According to r2SCAN+rVV10, LiLu₂CuSe₄ [R3m] has a density of 6.95 g/cm³, an energy above competing phases of 15 meV/atom and a cohesive energy of 4.83 eV/atom. At the r2SCAN+rVV10 level, Mg2InAsTe2 [Cmc21] shows a density of 4.33 g/cm³, an energy above competing phases of 51 meV/atom and a cohesive energy of 3.15 eV/atom. At the DFT (r2SCAN) level, Ru₂AlAs [P2₁] shows a density of 8.89 g/cm³, an energy above competing phases of 102 meV/atom and a cohesive energy of 5.19 eV/atom. At the DFT (r2SCAN) level, Co₅Au₂Al₆ [P4/mmm] shows a density of 8.66 g/cm³, an energy above competing phases of 23 meV/atom, a cohesive energy of 4.47 eV/atom and a states at Fermi level of 0.29 per eV per atom. According to r2SCAN+rVV10, KSr₂YPtZn₃ [P3̄m1] has a density of 4.43 g/cm³ and a cohesive energy of 2.99 eV/atom. At the DFT (r2SCAN) level, ReCoAu₂Al₃ [Cmcm] shows a density of 11.93 g/cm³, an energy above competing phases of 112 meV/atom, a cohesive energy of 4.53 eV/atom and a states at Fermi level of 0.29 per eV per atom. At the r2SCAN+rVV10 level, Rh₂IrS₄ [C2/m] shows a density of 7.86 g/cm³, an energy above competing phases of -9 meV/atom, a cohesive energy of 5.10 eV/atom and a states at Fermi level of 0.18 per eV per atom. At the DFT (r2SCAN) level, Li2Sr2GaAlN4 [P-1] shows a density of 4.41 g/cm³, an energy above competing phases of 37 meV/atom and a cohesive energy of 4.13 eV/atom. At the DFT (r2SCAN) level, Tb₅Mg₂₄ [I4̄3m] shows a density of 3.21 g/cm³, an energy above competing phases of 13 meV/atom and a states at Fermi level of 0.61 per eV per atom. At the DFT (r2SCAN) level, Ga2S3 [C2/m] shows a density of 4.01 g/cm³, an energy above competing phases of 109 meV/atom and a cohesive energy of 3.59 eV/atom. Experimentally, Ga2S3 (Cc) has a density of 3.7 g/cm³ and a cohesive energy of 3.92 eV per atom (heats of formation). At the r2SCAN+rVV10 level, ordered InSb₀.₇₅P₀.₂₅ [Pmm2] shows a density of 5.51 g/cm³, an energy above competing phases of 27 meV/atom, a cohesive energy of 3.01 eV/atom and a states at Fermi level of 0.00 per eV per atom. According to DFT (r2SCAN), Nb3MoCo2Ni2Si4 [Pm] has a density of 7.61 g/cm³, an energy above competing phases of 11 meV/atom, a cohesive energy of 5.85 eV/atom and a states at Fermi level of 0.45 per eV per atom.